Computed values

OFR2 predicts that Hf$_{3}$SiC (Pm$\bar{3}$m, cubic) has an energy of formation of -0.42 eV/atom.

vdW-DF3-opt2 predicts that scandium iridium nickel boride (ScIr$_{2}$NiB) (P4/mmm, tetragonal) has a density of states within about 0.2 eV of the Fermi level of 0.165 states/eV per atom.

LDA gives GaAlS3 (R3c) a volume of 17.1 Å³/atom.

r2SCAN gives lanthanum platinum arsenide (LaPtAs) (I4$_{1}$md, tetragonal) (remark: without LO-TO splitting) a top optical phonon of 228 cm-1.